Within PBEsol on rescaled r2SCAN geometries, (100) cleavage with Mg replacing Mo atoms at the fracture plane in cubic Mo [#229] (magnesium sheet concentration 2.52/nm², equivalent to 1 in every 4 primitive planar cells, neutral supercell, split at an interlayer distance of 1.58 Å) (remark: not checked against measurements; may be of another magnetic state) is found to have a change in the rigid work of separation per Mg atom (from the pure crystal's) of -2.29 eV, a peak traction (in rigid separation, estimated at r2SCAN's peak opening) of 37.8 GPa and a relative change in the peak traction (from the pure crystal's, estimated at r2SCAN's peak opening) of -10.4 %.